ordered In0.5Al1.5NSb in Cm
functional: PBEsol
ΔH_f: -0.31 eV/atom

ZrPt2Se6 in P-3m1
functional: LDA
remark: doubtful: it includes the strain energy of another functional's geometry
ΔH_f: -0.71 eV/atom